DFT results

monoclinic HfO2 (P21/c), Sn on Hf's site, net spin 0 μB at charge 0 and 1 μB at charge -1
functional: HSE06
remark: one charge is never the lowest (negative U); from an extrapolated curve; such barriers missed their lab check, and real ones can be far lower
classical thermal barrier for electron capture from the 1D configuration-coordinate model, starting charge state 0: 0.01 eV
Marcus barrier height for electron trapping at the defect with charge 0: 0.02 eV